Computed values

[LC-ωPBE-D3(BJ)/SMD//B3LYP-D4] splitting of Si(CH3)2F–OSiH3 (a cluster mimicking low-k organosilica) at the Si–O bond by HF2⁻ under aqueous conditions, 3 additional explicit H₂O, etchant at 1 mol L⁻¹, associative reaction path (remark: this method missed its lab check; the change with temperature is unreliable): log10 k (Eyring, per bond, k in s⁻¹, 80 °C, 1 M etchant) = 1.5
[r²SCAN] a Si dangling bond (backed by two C and one N) with added H near the interface of nitrided SiO2 on 4H-SiC(11-20), 0.7 Å into the 4H-SiC from interface 2 (remark: one site in one model; a lower structure may be missing; the same calculation in HSE06 missed its lab check): binding energy (positive if bound) relative to interstitial H 6.8 Å into the 4H-SiC (Fermi level at the VBM of 4H-SiC) = 1.73 eV, binding energy (positive if bound) relative to interstitial H 6.8 Å into the 4H-SiC (Fermi level at mid-gap of 4H-SiC) = 3.96 eV, binding energy (positive if bound) relative to interstitial H 6.8 Å into the 4H-SiC (Fermi level at the CBM of 4H-SiC) = 2.60 eV
[r2SCAN+rVV10] bare (0001) face of ruthenium, reaction [C2H5O]* + Hf(NMe2)4 → NMe2* + [C2H5O]Hf(NMe2)3 (Hf(NMe2)4 = tetrakis(dimethylamido)hafnium) at a full inhibitor layer of ethanol (bound by EtOH → C2H5O* + ½ H2; 5.7 per nm²), less one molecule per cell,, 1.57 nm² supercell (remark: not checked against measurements; from a constrained structure, not a true saddle; the top may be a constrained point on the way into the layer): ETS relative to the separated reactants = 0.77 eV
[r²SCAN] Nb (space group Im-3m), free-standing 0.47 nm thick (110) film, 2 atomic layers, 300 K, current along [1-1-1] (remark: not checked against measurements): Sharvin conductance per width GSh/W at a Fermi-level offset of -0.2 eV = 9.36 G₀/nm, Sharvin conductance per width GSh/W at a Fermi-level offset of -0.1 eV = 9.87 G₀/nm, Sharvin conductance per width GSh/W at a Fermi-level offset of +0.1 eV = 9.71 G₀/nm, Sharvin conductance per width GSh/W at a Fermi-level offset of +0.2 eV = 9.62 G₀/nm